Calculated properties

crystal, space group, functional, result
Au3 Cs1 Na2 Sb2, R-3m, r2SCAN+rVV10, Sb 5p orbital occupancy per atom 4.1; occupied Sb 5p band center relative to the valence band maximum -2.28 eV
Cr1 Cs2 Cu3 F12, R-3m, r2SCAN+U, Cs 5p orbital occupancy per atom 6.0; occupied Cs 5p band center relative to the valence band maximum -5.66 eV; Cu 3d orbital occupancy per atom 9.1; occupied Cu 3d band center relative to the valence band maximum -2.59 eV; Cr 3d orbital occupancy per atom 3.7; occupied Cr 3d band center relative to the valence band maximum -3.25 eV
Pt5 Si1 Sn1, P4/mmm, r²SCAN, Si 3p orbital occupancy per atom 2.9; band center ε_3p − EF of occupied Si states -5.21 eV
Hf1 Nb1, P4/nmm, r²SCAN, Hf 5d orbital occupancy per atom 3.0; band center ε_5d − EF of occupied Hf states -1.50 eV; Nb 4d orbital occupancy per atom 4.4; band center ε_4d − EF of occupied Nb states -1.67 eV